La2MgGeO6 (Fdd2) by HSE → calculated energy band gap 5.22 eV